Calculated properties

We ran HISS on N on O's site next to Sn on In's site in InGaZnO4 (P2/m) (with its cations ordered, on the In site with 6 O neighbours at a mean 2.19 Å and the O site with 3 In + 1 Zn neighbours at a mean 2.12 Å, net spin 2 μB at charge +2 and 1 μB at charge +1, in a metastable form at charge +1) (remark: one charge is never the lowest (negative U); the pair isn't bound at some charges) and found that its generalised configuration coordinate offset ΔQ between the +2 and +1 charge states is 3.53 amu^½ Å and its maximum atomic displacement between charge states +2 and +1 is 0.20 Å.
When O_i in the interfacial region of SiO₂ on Si(111) (5.6 Å deep in the amorphous SiO₂ measured from interface #2, number of Si bonds 2 for charge 0 e and 2 for charge -2 e) is calculated with DFT-HSE06 (remark: one site in one model; the defect moves or rebonds away from this site; its depth differs with its charge; this method missed its lab check; includes rebonding), the mass-weighted structural difference between the equilibrium geometries in charge states 0 and -2 is 18.1 amu^½ Å.
When the (C_O–V_O) defect complex in monoclinic hafnium oxide (O sites: CN = 4 to Hf, d_avg = 2.20 Å, and CN = 3 to Hf, d_avg = 2.08 Å, M = 1 μB (q = -1), 0 μB (q = -2), metastable at q = -2) is calculated with DFT-HSE06, the generalised configuration coordinate offset ΔQ between the -1 and -2 charge states is 3.32 amu^½ Å and the maximum atomic displacement between charge states -1 and -2 is 0.15 Å.
When the (In_Si–Pt_Si) defect complex in diamond cubic silicon (total spin moment of 0 μB in the +1 charge state and 1 μB in the 0 charge state) is calculated with HISS, the generalised configuration coordinate offset ΔQ between the +1 and 0 charge states is 3.30 amu^½ Å and the maximum atomic displacement between charge states +1 and 0 is 0.17 Å.
We ran DD-r2SCAN on the (C_O–Hᵢ) defect complex in ordered Hf₀.₅Zr₀.₅O₂ (Pc, No. 7) (O site, CN = 2 Hf + 1 Zr, ⟨d⟩ = 2.11 Å, M = 1 μB (q = 0) and 0 μB (q = -1), metastable geometry for q = -1) (remark: one charge is never the lowest (negative U)) and found that its generalised configuration coordinate offset ΔQ between the 0 and -1 charge states is 2.70 amu^½ Å and its maximum atomic displacement between charge states 0 and -1 is 0.37 Å.
We ran DFT-HSE06 on an O vacancy in the interfacial region between Al₂O₃ and the In-terminated InP(001) substrate (3.3 Å into the amorphous Al2O3 from interface 2, the lower cation-terminated (001) face of InP against Al2O3, at a site bonded to 3 Al) (remark: one site in one model; a metastable level; this method missed its lab check; includes rebonding) and found that its mass-weighted structural difference between the equilibrium geometries in charge states +1 and 0 is 7.4 amu^½ Å.
We ran DFT-HSE06 on interstitial O near the interfaces of the HfO₂/SiO₂ stack on Si(110) (3.5 Å into the amorphous HfO2 from interface 3, the second interface of SiO2 with HfO2, bonded to 1 Hf + 1 Si at charge 0, bonded to 2 Hf + 1 Si at charge -2) (remark: one site in one model; one charge is only metastable; the defect moves or rebonds away from this site; its depth differs with its charge; this method missed its lab check; includes rebonding) and found that its mass-weighted structural difference between the equilibrium geometries in charge states 0 and -2 is 24.9 amu^½ Å.
We ran DFT-HSE06 on an N vacancy in the near-interface region of a SiO₂/Si₃N₄ heterostructure (distance to interface 1 = 1.1 Å, in a-SiO₂, Si coordination number 3) (remark: one site in one model; the defect moves or rebonds away from this site; its rebonding leaves an atom further out short of a bond; not converged with the cell's size; this method missed its lab check) and found that its mass-weighted structural difference between the equilibrium geometries in charge states 0 and -1 is 2.3 amu^½ Å.
When the point defect Tc_Si in β-silicon nitride (total spin moment of 1 μB in the 0 charge state and 0 μB in the -1 charge state) is calculated with DD-r2SCAN, the generalised configuration coordinate offset ΔQ between the 0 and -1 charge states is 1.39 amu^½ Å and the maximum atomic displacement between charge states 0 and -1 is 0.11 Å.
We ran DD-r2SCAN on the (F_O–V_In) defect complex in cubic indium oxide (6-coordinate In site, mean In–O bond length 2.19 Å, spin-only moments 1 μB (charge +1) and 0 μB (charge 0)) (remark: one charge is never the lowest (negative U)) and found that its generalised configuration coordinate offset ΔQ between the +1 and 0 charge states is 3.41 amu^½ Å and its maximum atomic displacement between charge states +1 and 0 is 0.13 Å.
We ran DFT-HSE06 on the point defect Cr_C in cubic carbon (Fd3̄m, No. 227) (total spin moment of 2 μB in the 0 charge state and 1 μB in the -1 charge state) and found that its generalised configuration coordinate offset ΔQ between the 0 and -1 charge states is 0.18 amu^½ Å and its maximum atomic displacement between charge states 0 and -1 is 0.01 Å.
We ran DFT-HSE06 on the (Hᵢ–Oᵢ) defect complex in 4H-silicon carbide (total spin moment of 1 μB in the 0 charge state and 0 μB in the -1 charge state, with a metastable structure in the 0 charge state) (remark: one charge is never the lowest (negative U)) and found that its generalised configuration coordinate offset ΔQ between the 0 and -1 charge states is 0.78 amu^½ Å and its maximum atomic displacement between charge states 0 and -1 is 0.25 Å.
We ran DD-r2SCAN on Mg on Al's site next to interstitial H in α-Al2O3 (R-3c) (net spin 2 μB at charge +2 and 1 μB at charge +1) (remark: it has rearranged away from the named sites; one charge is never the lowest (negative U)) and found that its generalised configuration coordinate offset ΔQ between the +2 and +1 charge states is 1.69 amu^½ Å and its maximum atomic displacement between charge states +2 and +1 is 0.19 Å.
When the (Mg_Ga–V_Ga) defect complex in β-gallium oxide (C2/m, No. 12) (Ga sites: CN = 4 to O, d_avg = 1.84 Å, and CN = 6 to O, d_avg = 2.00 Å, M = 2 μB (q = -2), 1 μB (q = -3), metastable at q = -2) is calculated with DFT-HSE06 (remark: the pair isn't bound at some charges; an unsure charge correction; its two charges lie on unlike sites), the generalised configuration coordinate offset ΔQ between the -2 and -3 charge states is 2.83 amu^½ Å and the maximum atomic displacement between charge states -2 and -3 is 0.17 Å.
We ran DD-r2SCAN on the (Ti_Al–Hᵢ) defect complex in w-aluminum nitride (total spin moment of 0 μB in the 0 charge state and 1 μB in the -1 charge state) and found that its generalised configuration coordinate offset ΔQ between the 0 and -1 charge states is 0.89 amu^½ Å and its maximum atomic displacement between charge states 0 and -1 is 0.09 Å.
We ran DD-r2SCAN on Te on O's site in wurtzite ZnO (P63mc) (net spin 0 μB at charge +2 and 1 μB at charge +1) and found that its generalised configuration coordinate offset ΔQ between the +2 and +1 charge states is 7.97 amu^½ Å and its maximum atomic displacement between charge states +2 and +1 is 0.86 Å.
We ran DFT-r2SCAN on the point defect Au_Ti in rutile titanium dioxide (P4₂/mnm, No. 136) (total spin moment of 0 μB in the +1 charge state and 1 μB in the 0 charge state) (remark: one charge is never the lowest (negative U); depends on the cell's size; a lower state was found) and found that its generalised configuration coordinate offset ΔQ between the +1 and 0 charge states is 1.21 amu^½ Å and its maximum atomic displacement between charge states +1 and 0 is 0.13 Å.
We ran DFT-HSE06 on N on O's site in rutile SnO2 (P42/mnm) (net spin 0 μB at charge +5 and 1 μB at charge +4) (remark: it has rearranged away from the named sites; the same atoms are lower as another defect; an unsure charge correction) and found that its generalised configuration coordinate offset ΔQ between the +5 and +4 charge states is 4.07 amu^½ Å and its maximum atomic displacement between charge states +5 and +4 is 0.24 Å.
We ran HISS on Si on As's site next to a vacancy of Ga in zinc-blende GaAs (F-43m) (net spin 1 μB at charge -1 and 0 μB at charge -2) (remark: one charge is never the lowest (negative U)) and found that its generalised configuration coordinate offset ΔQ between the -1 and -2 charge states is 4.00 amu^½ Å and its maximum atomic displacement between charge states -1 and -2 is 0.33 Å.
When Li on Be's site in wurtzite BeO (P63mc) (net spin 1 μB at charge 0 and 0 μB at charge -1) is calculated with DFT-r2SCAN, the generalised configuration coordinate offset ΔQ between the 0 and -1 charge states is 0.65 amu^½ Å and the maximum atomic displacement between charge states 0 and -1 is 0.15 Å.
We ran DFT-HSE06 on an H interstitial near where SiO₂ meets the (11̄00) face of GaN (distance to interface 2 = 2.9 Å, in a-SiO₂, CN(O) = 1 at q = +1, CN(Ga) = 2 at q = -1) (remark: one site in one model; one charge is only metastable; its depth differs with its charge; this method missed its lab check; includes rebonding) and found that its mass-weighted structural difference between the equilibrium geometries in charge states +1 and -1 is 6.6 amu^½ Å.
We ran DFT-HSE06 on model 3 of an O vacancy near the interface of SiO₂ on polar 4H-SiC faces (amorphous SiO₂ on 4H-SiC(0001̄) (C face), interface no. 2, 5.2 Å from the interface into the SiO₂, site with 2 Si nearest neighbours) (remark: one site in one model; not converged with the cell's size; this method missed its lab check; includes rebonding) and found that its mass-weighted structural difference between the equilibrium geometries in charge states +2 and 0 is 11.2 amu^½ Å.
When the point defect Ir_Zr in monoclinic zirconia (total spin moment of 4 μB in the +3 charge state and 3 μB in the +2 charge state) is calculated with DFT-HSE06 (remark: the spin is unsure), the generalised configuration coordinate offset ΔQ between the +3 and +2 charge states is 2.50 amu^½ Å and the maximum atomic displacement between charge states +3 and +2 is 0.14 Å.
When the point defect V_O in tetragonal tin monoxide (total spin moment of 0 μB in the +2 charge state and 1 μB in the +1 charge state) is calculated with HISS (remark: one charge is never the lowest (negative U)), the generalised configuration coordinate offset ΔQ between the +2 and +1 charge states is 4.93 amu^½ Å and the maximum atomic displacement between charge states +2 and +1 is 0.28 Å.
When interstitial O near the interface of orthorhombic HfO2(100) on amorphous SiO2 (1.2 Å into the amorphous SiO2 from interface 1, bonded to 2 O at charge +2, bonded to 1 Hf + 1 Si at charge -2) is calculated with DFT-HSE06 (remark: one site in one model; includes a wider rearrangement of the stack; the defect moves or rebonds away from this site; its depth differs with its charge; this method missed its lab check; includes rebonding), the mass-weighted structural difference between the equilibrium geometries in charge states +2 and +1 is 9.1 amu^½ Å.
We ran DFT-HSE06 on N_O near the a-HfO₂/a-In₃GaZn₂O₈ interface (z = 0.5 Å into a-HfO₂ (z = 0 at interface 1), bonding neighbors: 2 Hf, 1 In, 1 Zn) (remark: one site in one model; a metastable level; includes a wider rearrangement of the stack; this method missed its lab check; includes rebonding) and found that its mass-weighted structural difference between the equilibrium geometries in charge states +1 and 0 is 12.0 amu^½ Å.
We ran DFT-HSE06 on near-interfacial H_i defect in an a-Al₂O₃/a-Si₃N₄ stack (distance to interface 2 = 0.5 Å, in a-Al₂O₃, CN(O) = 1 at q = +1, CN(Al) = 2 at q = -1) (remark: one site in one model; its depth differs with its charge; this method missed its lab check; includes rebonding) and found that its mass-weighted structural difference between the equilibrium geometries in charge states +1 and -1 is 7.5 amu^½ Å.
When a Ga vacancy near the interface of Al2O3 on As-terminated In0.5Ga0.5As(001) (2.4 Å into the In0.5Ga0.5As from interface 2, the lower As-terminated (001) face of In0.5Ga0.5As against Al2O3, at a site bonded to 4 As) is calculated with DFT-HSE06 (remark: one site in one model; one charge is only metastable; the defect moves or rebonds away from this site; not converged with the cell's size; this method missed its lab check; includes rebonding), the mass-weighted structural difference between the equilibrium geometries in charge states +3 and +1 is 33.0 amu^½ Å.
When the point defect C_O in hexagonal lanthanum oxide (total spin moment of 0 μB in the +6 charge state and 1 μB in the +5 charge state, with a metastable structure in the +6 charge state) is calculated with DFT-r2SCAN (remark: one charge is never the lowest (negative U); an unsure charge correction), the generalised configuration coordinate offset ΔQ between the +6 and +5 charge states is 3.18 amu^½ Å and the maximum atomic displacement between charge states +6 and +5 is 0.38 Å.
We ran HISS on the point defect Hᵢ in h-boron nitride (total spin moment of 0 μB in the +1 charge state and 1 μB in the 0 charge state) (remark: one charge is never the lowest (negative U)) and found that its generalised configuration coordinate offset ΔQ between the +1 and 0 charge states is 2.06 amu^½ Å and its maximum atomic displacement between charge states +1 and 0 is 0.58 Å.
When the point defect Ni_Ga in zinc blende gallium phosphide (total spin moment of 2 μB in the -1 charge state and 1 μB in the -2 charge state) is calculated with DFT-HSE06, the generalised configuration coordinate offset ΔQ between the -1 and -2 charge states is 1.91 amu^½ Å and the maximum atomic displacement between charge states -1 and -2 is 0.12 Å.
We ran DFT-HSE06 on near-interfacial O_i defect in an a-Al₂O₃/a-InGa₃Zn₂O₈ stack (depth 2.2 Å in a-InGa₃Zn₂O₈ from interface 1, q = +2: 1 Al, 1 In and 1 Zn neighbours, q = -2: 2 Al, 1 Ga and 1 Zn neighbours) (remark: one site in one model; includes a wider rearrangement of the stack; the defect moves or rebonds away from this site; not converged with the cell's size; this method missed its lab check; includes rebonding) and found that its mass-weighted structural difference between the equilibrium geometries in charge states +2 and 0 is 26.3 amu^½ Å.